r2SCAN meta-GGA predicts that Zr2WMo (P4mm) has a D(E) averaged from about 0.2 eV below to about 0.2 eV above EF of 0.979 states/eV per atom and a Fermi velocity averaged over the Fermi surface of 3.575 10⁵ m/s. r2SCAN meta-GGA predicts that Ti4N3 (I4/mmm) has a volume per atom of 10.8 Å^3/atom. r2SCAN+D3(BJ) gives W2Re2S5Te3 (P3m1) (+2% biaxial strain in the (0001) plane) an out-of-plane strain ε⊥ for the (0001) orientation of -1.129 %. HSE06+D3(BJ) gives S₈Sn₂TiV (P2/m) ((001) in-plane biaxial strain of -1%) a net magnetic moment μ of 0.08 μB/atom. rev-vdW-DF2 predicts that CaSn2ZnO4 (Imm2) has a volume per atom of 16.9 Å^3/atom. r2SCAN meta-GGA predicts that Cl₅Fr₄IK₂ (P3̄m1) (at 4 gigapascals) has a volume per atom of 35.5 Å^3/atom. PET-OMat-S (machine-learned potential) gives Al₄CuNi₂ (I4/mmm) a volume per atom of 13.6 Å^3/atom. r2SCAN meta-GGA predicts that FePt2Zn (P4/mmm) (+2.4% biaxial strain in the (001) plane) has a net magnetic moment μ of 0.93 μB/atom.